Computed values

1. C substituting for Si at the Σ5 (210)[001] symmetric tilt grain boundary in fluorite NiSi2, substituting on the most compressed Si site, one solute atom per 1.30 nm²: r2SCAN meta-GGA (remark: not checked against measurements) segregation energy from its most stable form, off the lattice sites beside an empty Si site, in bulk NiSi2 (negative if bound) 0.19 eV